DFT results

compound  symmetry  case  functional  remark  result
a shorted capacitor of polar (Pca21) HfO2 (001) between Co-ended CoSi2(001) electrodes  -  8 cation planes thick, fluorite-type CoSi2 strained to fit the film, abrupt single-domain model, polarization counted from cubic fluorite, at the interface that the polarization points away from  r2SCAN+rVV10  not checked against measurements; the electrode is strained by up to 5.6%  area-normalised count of contacts from film oxygen to electrode cobalt 15.3 per nm²; minimum O(film)–Co(electrode) interatomic distance d_min 2.03 Å; average contact length d_avg from oxygen in the film to cobalt in the electrode 2.03 Å; area-normalised count of contacts from film hafnium to electrode cobalt 22.9 per nm²; minimum Hf(film)–Co(electrode) interatomic distance d_min 3.22 Å; average contact length d_avg from hafnium in the film to cobalt in the electrode 3.45 Å
H loss from cyclo[CCH₂CH₂CHCCHCH₂CH]* to the surface, giving cyclo[CCCH₂CH₂CCHCH₂CH]* + H*, on Ir(111)  -  -  RPBE//rev-vdW-DF2  -  activation energy (Ea) relative to the adsorbed reactant state 0.36 eV
gas-phase reaction GaMe2(nPr) → GaHMe2 + propene  -  -  PBE0-D3(BJ)  the same calculation in ωB97M-V missed its lab check  single-step barrier height in enthalpy at 298 K 131.8 kJ mol⁻¹; ΔS^‡ for one step at 298 K, 1 bar -23 J/(mol K)
trigonal tellurium  No. 152  substitutional nitrogen dopant  r2SCAN+rVV10  -  shortest N–Te bond length, q = -1 2.00 Å; N off-site displacement, q = -1 0.65 Å
gas-phase ion-pair formation e⁻ + Mo(NtBu)(OH)2 → Mo(OH)2⁻ + NtBu⁺ (rearranged) + e⁻  -  -  r2SCAN-D4//ωB97X-D3(BJ)  not checked against measurements; a ground state's spin is unsure  thermodynamic energy threshold E_thr at 0 K 10.02 eV
dissociative electron ionisation of an isolated SeOF₃ molecule giving neutral SeF₃, O⁺ and 2 outgoing electrons  -  -  ωB97M-V//ωB97X-D3(BJ)  not checked against measurements  thermodynamic energy threshold E_thr at 0 K 16.37 eV
clean (0001) surface of Ru  -  reaction NMe2* + H* → HNMe2 (ligand's removal by adsorbed hydrogen; following HNMe2 → NMe2* + H*), 1.01 nm² cell  rev-vdW-DF2//r2SCAN+rVV10  not checked against measurements  reaction barrier 1.35 eV; Ea,rev (from adsorbed products) 1.12 eV; energetic span δE, max(Ej − Ei) with state j after state i, desorption included 1.62 eV
bare Mo(110)  -  butanoic acid adsorbed, 1.12 nm² cell  r2SCAN+rVV10  -  change in surface dipole moment per simulation cell upon adsorption (positive when its positive end faces outward) 0.45 e Å; adsorbate-induced work function shift -0.76 eV; zero-point energy correction to the adsorption energy -0.05 eV; adsorption entropy from harmonic vibrational frequencies at 250 °C and 1 bar -197 J/(mol K)
gaseous MoO2Cl(OiPr)⁺  -  doublet, cation of: chloro(isopropoxo)dioxomolybdenum  ωB97X-D3(BJ)  the ion is at best metastable  max. bond angle O-Mo-O 108 deg
reaction in water of the H₂F₃⁻ anion with the silicon nitride model compound Si(NH₂)₃-NHSiH₃ to break the Si–N bond  -  3 further explicit waters, etchant at 1 mol/L, associative path  PBE0-D3(BJ)/SMD//B3LYP-D4  this method missed its lab check; the change with temperature is unreliable; probably overstates the barrier, as another protonated group would leave first; ωB97M-V's Si-N barriers are far below those from measured etch rates  log10 of the per-bond transition state theory rate in s⁻¹ at 80 °C in 1 M etchant 7.4
process 2 Cu(OAc)(cr) → Cu₂C₄H₆O₄(g)  -  chain structure, space group P21/m, 4 formula units per primitive cell  r2SCAN+rVV10//rev-vdW-DF2  the same calculation in rev-vdW-DF2 missed its lab check on differences between like compounds; a free molecule has an imaginary mode  static-lattice sublimation energy 168.8 kJ mol⁻¹; sublimation enthalpy ΔH_sub at 298 K 162.9 kJ mol⁻¹
monoclinic hafnia  -  tantalum interstitial, charge +2, spin 1/2, about C1 symmetry, nucleus: O with 1 Ta at 2.12 Å and 4 Hf at 2.13 to 2.44 Å, 2.12 Å from the atom with the most spin  DFT-HSE06  the sign means little, as η is near 1  quadrupolar coupling constant χ of oxygen-17 2.02 MHz; EFG asymmetry parameter η 1
amorphous Ga₂O₃ (a-Ga₂O₃)  -  O atom (bonded to 2 Ga; 3.16 Å from the defect) at an O vacancy (charge 0; the missing O was bonded to 4 Ga; nearest metals Ga at 1.4 Å, Ga at 2.0 Å, Ga at 2.1 Å, Ga at 2.2 Å and Ga at 3.4 Å)  DFT-r2SCAN  not checked against measurements; a learned potential made the glass; with the core hole its sign may differ  initial-state O 1s core-level binding energy shift relative to the O average in the defect-free film -1.07 eV; defect-induced initial-state shift in the O 1s binding energy of the same atom 0.01 eV
amorphous SiO2 with 4.1 OH per nm²  -  reaction Mo(CO)6 → Mo(CO)5* + CO at a full inhibitor layer of bis(dimethylamino)dimethylsilane (bound by SiMe2(NMe2)2 + H* → SiC4H12N* + C2H7N; 2.1 per nm²), 1.45 nm² cell  r2SCAN+rVV10  not checked against measurements; one patch of a glass that a learned potential made; the slab has a lower form  TS energy relative to separated reactants 0.97 eV; transition-state energy relative to the adsorbed state 1.52 eV; change in transition-state energy on inhibition, inhibited minus uninhibited, most favourable site on each surface 0.60 eV; reaction energy from the separated reactants to the adsorbed products 0.75 eV; E(separated products) − E(separated reactants) 0.92 eV
an O vacancy near the interface of amorphous Al2O3 on amorphous SiO2  -  0.5 Å into the amorphous Al2O3 from interface 2, at a site bonded to 3 Al  DFT-HSE06  one site in one model; includes a wider rearrangement of the stack; not converged with the cell's size; a lower structure may be missing; this method missed its lab check; includes rebonding  offset ΔQ of the potential energy minima in the configuration coordinate diagram, +2/0 24.9 amu^½ Å
Ru adatom on suspended graphene containing a divacancy (DV)  -  where it lands  r2SCAN+rVV10  -  q_Bader(Ru) 0.76 e; Hirshfeld-partitioned spin magnetization on Ru 0.00 μ_B; total magnetization 0 μ_B; closest Ru–C distance 2.01 Å
face-centered cubic rhodium metal  -  substitutional tungsten dopant neighboring a single vacancy, in the lowest form on its migration path  DFT-PBEsol  a rival form or path lies close; this method missed its lab check  relaxation volume -2.8 Å3
CuAu-ordered Ga₀.₅Al₀.₅As  No. 115  tin-for-gallium substitution, an ordered alloy  DD-RSH-CAM  a lower state may be missing; a further charge may be stable; this method missed its lab check  most positive thermodynamically stable charge state 1 e
non-crystalline Si₃N₄  -  reaction Si-N + NH3 → Si-NH2 + H-N of one molecule with one Si-N bond, at one 1.8 Å bond picked for a low transition state, with the attacked Si bonded to 4 N, and the leaving N to 3 Si at angles of 114° and 115° to the bond  r2SCAN+rVV10  a learned potential made the glass; other bonds change too; the attacked bond doesn't fully break  zero-point correction to ETS, with the free gas and the empty glass as reference 0.04 eV; ZPE correction to ΔE_rxn (relative to the separated gas molecule and glass) 0.15 eV
aqueous cleavage of the Ge-Ge bond of Ge(OGeH3)3-GeH3 (a cluster model of germanium under its native oxide) by water  -  3 further explicit waters, in pure water, associative path  ωB97M-V/SMD//B3LYP-D4  this method missed its lab check; the change with temperature is unreliable; ωB97M-V's barriers for Ge and SiGe are far above those from measured etch rates  Δ‡G at 80 °C (greatest increase from the reactants or any preceding local minimum) 165.8 kJ mol⁻¹; log10 k (Eyring, per bond, k in s⁻¹, 80 °C, pure water) -11.7; Δ‡G at 160 °C (greatest increase from the reactants or any preceding local minimum) 181.0 kJ mol⁻¹; log10 k (Eyring, per bond, k in s⁻¹, 160 °C, pure water) -8.9
clean Cu(100) slab  -  etch step CF4(g) → CF3 (on 1 Cu) + F (on 2 Cu) (CF4 breaking its C-F bond), 1.01 nm² cell  transition-state theory on r2SCAN+rVV10  not checked against measurements  log10 of the pseudo-first-order rate constant in s⁻¹ per free site, from the gas at 1 Torr and 25 °C -20.7; log10 of the pseudo-first-order rate constant in s⁻¹ per free site, from the gas at 1 Torr and 250 °C -10.0; log10 of the pseudo-first-order rate constant in s⁻¹ per free site, from the gas at 1 Torr and 600 °C -4.1; log10 of the rate coefficient in s⁻¹ for crossing the activation barrier from the adsorbed state, 25 °C -13.9; log10 of the rate coefficient in s⁻¹ for crossing the activation barrier from the adsorbed state, 250 °C -2.2
F-43m InP host with magnesium incorporated at 3.12% of the indium lattice positions (6.1×10²⁰ cm⁻³)  -  periodic array of neutral dopants, at the undoped r2SCAN+rVV10 lattice, no spin-orbit coupling  DFT-r2SCAN  not checked against measurements  Fermi level penetration into the valence band (rigid bands of the pure host, same hole density) 0.175 eV; Fermi-level DOS of the undoped crystal in the rigid-band approximation (RBA) at the same hole density p 5.3e+21 per eV per cm³
4H-silicon carbide  -  strontium-for-silicon substitution, on the 2a site with 4 C neighbours at a mean 1.88 Å  r2SCAN with HSE06 band edges  such peaks were too low in GaN  peak emission energy Eem for electron capture at charge 0 (if radiative) 1.37 eV
tantalum mononitride  No. 225  vacancies created by randomly removing N atoms, 2.9 per 100 lattice sites, or 6% of the N sites  r2SCAN on PBEsol geometries  the perfect host distorts too  Fermi-level DOS per atom 0.31 states/(eV atom)